First-principles data

1. AuAgPd<sub>2</sub> [P4/mmm]: r²SCAN interband imaginary permittivity ε″ at 0.5 eV 32, interband imaginary permittivity ε″ at 0.75 eV 29, interband imaginary permittivity ε″ at 1 eV 28, interband imaginary permittivity ε″ at 1.25 eV 23, interband imaginary permittivity ε″ at 1.5 eV 18, interband imaginary permittivity ε″ at 2 eV 14
2. HfS3 [Cmcm]: r²SCAN+rVV10 mean Hf Bader volume 11.8 Å³, mean S Bader volume 23.9 Å³
3. MgCaP<sub>2</sub>Se<sub>6</sub> [R3]: r²SCAN+rVV10 m* of holes parallel to the (001) plane 1.1 m_e, m<sub>h</sub>* along c 38 m_e
4. InBePO<sub>4</sub> [Pna2<sub>1</sub>]: r²SCAN d<sub>NN</sub>(P–O) 1.53 Å, d<sub>NN</sub>(Be–O) 1.61 Å, d<sub>NN</sub>(In–O) 2.46 Å
5. Zn<sub>17</sub>TiHf [R3m]: r²SCAN modulus of the Ti atomic spin moment with SO coupling 1.04 μB
6. In<sub>4</sub>Rh<sub>3</sub>Ni [I4/mmm]: r²SCAN Ni 3d partial density of states at the Fermi level per eV per Ni atom 0.60, Rh 4d partial density of states at the Fermi level per eV per Rh atom 0.76, In 5s partial density of states at the Fermi level per eV per In atom 0.030, In 5p partial density of states at the Fermi level per eV per In atom 0.25
7. NiRh2Pt [I-4m2]: r²SCAN free-carrier plasma energy without interband screening 5.48 eV, minimum unscreened ħω_p over polarizations 4.49 eV, −ε<sub>1</sub>/ε<sub>2</sub> at 633 nm 0.91, opaque-surface solar absorptance α<sub>sol</sub> 22 %, VLT (10 nm film) 12 %, width of the energy range where the principal components of Re ε differ in sign 0.00 eV
8. Y4Mg3Ir [P4/mmm]: r²SCAN intraband plasma frequency 3.45 eV, r.m.s. Fermi speed 3.86 ×10⁵ m/s, product of resistivity and mean free path 17.8 ×10⁻¹⁶ Ω m², smallest intraband plasma frequency 3.07 eV, largest intraband plasma frequency 3.62 eV, resistivity scaling figure of merit ρλ for the best axis 16.9 ×10⁻¹⁶ Ω m²